First-principles data

β-Si3N4(0001) with 6.0 OH and 6.0 NH per nm², carrying the product of O-H* + Ru(tmm)(CO)3 → O-Ru(CO)3(tmm·H)*, reaction Ru(CO)3(tmm·H)* + H2 → RuH(CO)3(tmm·H)* + H* (with that H on an atom that held the fragment), 1.50 nm² slab cell, gas phase at 10 Pa | transition-state theory on r2SCAN+rVV10 (remark: not checked against measurements; the product can fall back, so it assumes a further step that takes 1 s; the slab has a lower form; with estimated vibrations) | log10 of the net rate per site in s⁻¹, ignoring competing reactions (150 °C): -9.8 | log10 of the net rate per site in s⁻¹, ignoring competing reactions (250 °C): -9.6 | log10 of the net rate per site in s⁻¹, ignoring competing reactions (350 °C): -9.4 | log10 of the net rate per site in s⁻¹, ignoring competing reactions (450 °C): -9.2
amorphous Al$_{2}$O$_{3}$ surface with an OH density of 7.2 nm⁻², reaction [CH3S]* + Mo(CO)6 → [CH3S]Mo(CO)5* + CO at a full inhibitor layer of methanethiol (bound by MeSH + OH* → CH3S* + H2O; 4.5 per nm²), 1.11 nm² slab cell, gas phase at 10 Pa | transition-state theory on HSE06-D3(BJ)//r2SCAN+rVV10 (remark: not checked against measurements; one patch of a glass that a learned potential made; the slab has a lower form; with estimated vibrations) | log10 of the net rate per site in s⁻¹, ignoring competing reactions (150 °C): -6.5 | log10 of the net rate per site in s⁻¹, ignoring competing reactions (250 °C): -5.2 | log10 of the net rate per site in s⁻¹, ignoring competing reactions (350 °C): -4.3
amorphous SiO$_{2}$ surface with an OH density of 4.1 nm⁻², reaction O-H* + Si(nPr)Cl3 → O-Si(nPr)Cl2* + HCl (Si(nPr)Cl3 = trichloro(propyl)silane), 1.45 nm² slab cell, gas phase at 10 Pa | transition-state theory on ωB97M-V//r2SCAN+rVV10 (remark: r2SCAN+rVV10 missed its lab check on sticking probabilities; one patch of a glass that a learned potential made; the slab has a lower form) | log10 of the net rate per site in s⁻¹, ignoring competing reactions (150 °C): -8.6 | log10 of the net rate per site in s⁻¹, ignoring competing reactions (250 °C): -7.4 | log10 of the net rate per site in s⁻¹, ignoring competing reactions (350 °C): -6.6 | log10 of the net rate per site in s⁻¹, ignoring competing reactions (450 °C): -6.0
bare W(110) slab, reaction Zr(NMe2)4 → C8H23N4Zr* + H* (by C-H scission; Zr(NMe2)4 = tetrakis(dimethylamido)zirconium) at a full inhibitor layer of aniline (bound by aniline → C6H6N* + ½ H2; 2.0 per nm²), less one molecule per cell,, 1.48 nm² slab cell, gas phase at 10 Pa | transition-state theory on rev-vdW-DF2//r2SCAN+rVV10 (remark: not checked against measurements; from a constrained structure, not a true saddle; with estimated vibrations) | log10 of the net rate per site in s⁻¹, ignoring competing reactions (150 °C): 4.2 | log10 of the net rate per site in s⁻¹, ignoring competing reactions (250 °C): 4.1 | log10 of the net rate per site in s⁻¹, ignoring competing reactions (350 °C): 4.1
amorphous HfO$_{2}$ surface with an OH density of 6.7 nm⁻², reaction C5H13O2Si* + H2 → C5H14O2Si + H* at a full inhibitor layer of trimethoxy(propyl)silane (bound by Si(nPr)(OMe)3 + H* → SiC5H13O2* + CH4O; 2.5 per nm²), 1.19 nm² slab cell, gas phase at 10 Pa | transition-state theory on optB88-vdW//r2SCAN+rVV10 (remark: r2SCAN+rVV10 missed its lab check on layers' densities and losses; a higher saddle may lie on the way; one patch of a glass that a learned potential made; the loss may only thin the layer; the reference surface relaxed to a lower form) | log10 of the net rate per site in s⁻¹, ignoring competing reactions (150 °C): -23.1 | log10 of the net rate per site in s⁻¹, ignoring competing reactions (250 °C): -18.4 | log10 of the net rate per site in s⁻¹, ignoring competing reactions (350 °C): -15.2 | log10 of the net rate per site in s⁻¹, ignoring competing reactions (450 °C): -12.8
Si(110), with one H on each top Si atom, reaction Si-H* + MoO2Cl2 → Si-(MoO2Cl2·H)*, 1.25 nm² cell, gas at 10 Pa | transition-state theory on optB88-vdW//r2SCAN+rVV10 (remark: r2SCAN+rVV10 missed its lab check on sticking probabilities; the product can fall back, so it assumes a further step that takes 1 s; with estimated vibrations) | log10 of the net rate per site in s⁻¹, ignoring competing reactions (150 °C): -7.0 | log10 of the net rate per site in s⁻¹, ignoring competing reactions (250 °C): -8.2 | log10 of the net rate per site in s⁻¹, ignoring competing reactions (350 °C): -9.1 | log10 of the net rate per site in s⁻¹, ignoring competing reactions (450 °C): -9.7
bare Ru(0001) slab, reaction AlMe3 → AlMe2* + Me* (AlMe3 = trimethylaluminium) at a full inhibitor layer of aniline (bound by aniline → C6H6N* + ½ H2; 1.9 per nm²), less one molecule per cell,, 1.57 nm² slab cell, gas phase at 10 Pa | transition-state theory on r2SCAN+rVV10 (remark: not checked against measurements; other bonds change too; with estimated vibrations) | log10 of the net rate per site in s⁻¹, ignoring competing reactions (150 °C): 4.5 | log10 of the net rate per site in s⁻¹, ignoring competing reactions (250 °C): 4.4 | log10 of the net rate per site in s⁻¹, ignoring competing reactions (350 °C): 4.4
bare Cu(111) slab, reaction [C2H2N3]* + HfCl4 → Cl* + [C2H2N3]HfCl3* at a full inhibitor layer of 1,2,4-triazole (bound by triazole → C2H2N3* + ½ H2; 5.4 per nm²), 1.48 nm² slab cell, gas phase at 10 Pa | transition-state theory on rev-vdW-DF2//r2SCAN+rVV10 (remark: not checked against measurements; from a constrained structure, not a true saddle; the product can fall back, so it assumes a further step that takes 1 s; the top may be a constrained point on the way into the layer; with estimated vibrations) | log10 of the net rate per site in s⁻¹, ignoring competing reactions (150 °C): -7.3 | log10 of the net rate per site in s⁻¹, ignoring competing reactions (250 °C): -5.8 | log10 of the net rate per site in s⁻¹, ignoring competing reactions (350 °C): -6.0
bare Mo(110) slab, reaction MoOCl4 → MoOCl3* + Cl* at a full inhibitor layer of butanethiol (bound by BuSH → C4H9S* + ½ H2; 5.9 per nm²), less one molecule per cell,, 1.54 nm² slab cell, gas phase at 10 Pa | transition-state theory on rev-vdW-DF2//r2SCAN+rVV10 (remark: not checked against measurements; an unconfirmed saddle; its electronic state is in doubt; the inhibitors move aside, over an unknown barrier; the product can fall back, so it assumes a further step that takes 1 s; with estimated vibrations) | log10 of the net rate per site in s⁻¹, ignoring competing reactions (250 °C): 0.2 | log10 of the net rate per site in s⁻¹, ignoring competing reactions (400 °C): 0.2 | log10 of the net rate per site in s⁻¹, ignoring competing reactions (550 °C): 0.1
clean TiN(100), reaction Ru(C6H6)(chd) → Ru(chd)* + C6H6* (Ru(C6H6)(chd) = (benzene)(1,3-cyclohexadiene)ruthenium) at a full inhibitor layer of acetic acid (bound by AcOH → C2H3O2* + ½ H2; 5.6 per nm²), less one molecule per cell,, 1.78 nm² slab cell, gas phase at 10 Pa | transition-state theory on r2SCAN+rVV10 (remark: not checked against measurements; a by-product's leaving isn't counted; from a constrained structure, not a true saddle; its electronic state is in doubt; the product can fall back, so it assumes a further step that takes 1 s; with estimated vibrations) | log10 of the net rate per site in s⁻¹, ignoring competing reactions (150 °C): -3.3 | log10 of the net rate per site in s⁻¹, ignoring competing reactions (250 °C): -5.1 | log10 of the net rate per site in s⁻¹, ignoring competing reactions (350 °C): -6.3
hydroxylated monoclinic ZrO2(-111), with 4.5 bridging OH per nm², reaction [C2H3O2]* + MoCl5 → Cl* + [C2H3O2]MoCl4* at a full inhibitor layer of acetic acid (bound by AcOH + OH* → C2H3O2* + H2O; 4.5 per nm²), less one molecule per cell,, 1.33 nm² cell, gas at 10 Pa | transition-state theory on optB88-vdW//r2SCAN+rVV10 (remark: not checked against measurements; from a constrained structure, not a true saddle; in the adsorbed product the ligand only bridges to the surface; the product can fall back, so it assumes a further step that takes 1 s; the true top may be higher; with estimated vibrations) | log10 of the net rate per site in s⁻¹, ignoring competing reactions (250 °C): -3.1 | log10 of the net rate per site in s⁻¹, ignoring competing reactions (400 °C): -5.5 | log10 of the net rate per site in s⁻¹, ignoring competing reactions (550 °C): -7.0